Simulation summary

At the r²SCAN level, a single O vacancy near where Al<sub>2</sub>O<sub>3</sub> meets the In-terminated (001) face of InAs (0.4 Å into the amorphous Al2O3 from interface 1, the upper cation-terminated (001) face of InAs against Al2O3, total charge +1, reaction: H in the O vacancy → the vacancy + H on a nearby anion) (remark: one path at one site in one model; an end point may not be fully relaxed; may include a change elsewhere in the stack; not checked against measurements) shows a barrier for the forward reaction of 1.70 eV, a reverse barrier of 1.00 eV and a reaction energy of 0.70 eV.

At the r²SCAN level, a Si dangling bond (backed by three O) near the interface of SiO2 on Si(110) (4.3 Å into the amorphous SiO2 from interface 2, total charge 0, reaction: Si• + H2O → Si-OH + H) (remark: one path at one site in one model; an end point may not be fully relaxed; the climb out of an intermediate well exceeds this barrier; more than one step, with one saddle converged; not checked against measurements) shows a barrier for the forward reaction of 0.14 eV.